{"compound": "Ti2Zn3Al3", "space_group": "P4mm", "method": "DFT-r2SCAN", "shear modulus G [GPa]": 85, "E-modulus [GPa]": 204}
{"compound": "Cu2ZnSiTe3S", "space_group": "Cm", "method": "DFT-r2SCAN", "shear modulus G [GPa]": 30, "E-modulus [GPa]": 77}
{"compound": "Sc2SiS", "space_group": "I4_1/amd", "method": "DFT-r2SCAN", "shear modulus G [GPa]": 58, "E-modulus [GPa]": 143}
{"compound": "Ta3SiN", "space_group": "Cmcm", "method": "DFT-r2SCAN", "shear modulus G [GPa]": 132, "E-modulus [GPa]": 339}
{"compound": "Sc2AsSe", "space_group": "Imma", "method": "DFT-r2SCAN", "shear modulus G [GPa]": 60, "E-modulus [GPa]": 146}
{"compound": "Li2HgGeO4", "space_group": "I-42m", "method": "DFT-r2SCAN", "shear modulus G [GPa]": 36, "E-modulus [GPa]": 93}
{"compound": "Tb3MgCd2", "space_group": "Cmmm", "method": "DFT-r2SCAN", "shear modulus G [GPa]": 27, "E-modulus [GPa]": 69}
{"compound": "Hf3C2O", "space_group": "Immm", "method": "DFT-r2SCAN", "shear modulus G [GPa]": 170, "E-modulus [GPa]": 411}
{"compound": "SrBON", "space_group": "R-3c", "method": "DFT-r2SCAN", "shear modulus G [GPa]": 43, "E-modulus [GPa]": 112}
{"compound": "AgTaWO6", "space_group": "R3", "method": "r²SCAN+rVV10", "shear modulus G [GPa]": 31, "E-modulus [GPa]": 86}
{"compound": "LaAgSe2", "space_group": "P2_1/c", "method": "DFT-r2SCAN", "shear modulus G [GPa]": 24, "E-modulus [GPa]": 63}
{"compound": "LiSc3Ru2", "space_group": "P-3m1", "method": "DFT-r2SCAN", "shear modulus G [GPa]": 42, "E-modulus [GPa]": 112}
{"compound": "Ba2PdCu", "space_group": "R3m", "method": "r²SCAN+rVV10", "shear modulus G [GPa]": 7, "E-modulus [GPa]": 18}
{"compound": "AgGe2As3", "space_group": "Cc", "method": "DFT-r2SCAN", "shear modulus G [GPa]": 29, "E-modulus [GPa]": 75}
{"compound": "Zn2InPN4", "space_group": "Pmn2_1", "method": "r²SCAN+rVV10", "shear modulus G [GPa]": 88, "E-modulus [GPa]": 228}
{"compound": "silicon diphosphate (SiP2O7)", "space_group": "P6_3/m", "method": "DFT-r2SCAN", "shear modulus G [GPa]": 74, "E-modulus [GPa]": 177}
{"compound": "Ba3Ga3Si", "space_group": "Imm2", "method": "DFT-r2SCAN", "shear modulus G [GPa]": 21, "E-modulus [GPa]": 51}
{"compound": "CaRh2", "space_group": "Fd-3m", "method": "DFT-PBEsol", "shear modulus G [GPa]": 55, "E-modulus [GPa]": 147}
{"compound": "Ba5Cr5O14", "space_group": "P-3m1", "method": "DFT-r2SCAN", "shear modulus G [GPa]": 52, "E-modulus [GPa]": 133}
{"compound": "rock-salt scandium monosulphide", "method": "DFT-r2SCAN", "shear modulus G [GPa]": 60, "E-modulus [GPa]": 152}
{"compound": "BaGe3", "space_group": "P6_3/mmc", "method": "DFT-r2SCAN", "shear modulus G [GPa]": 19, "E-modulus [GPa]": 48}
{"compound": "Mn3Ga2O8", "space_group": "C2/m", "method": "r²SCAN+U", "shear modulus G [GPa]": 72, "E-modulus [GPa]": 190}
{"compound": "MnIrCl6", "space_group": "Fm-3m", "method": "DFT-r2SCAN", "shear modulus G [GPa]": 19, "E-modulus [GPa]": 49}
{"compound": "Ba4Au2O7", "space_group": "P2_1/c", "method": "r²SCAN+U", "shear modulus G [GPa]": 39, "E-modulus [GPa]": 101}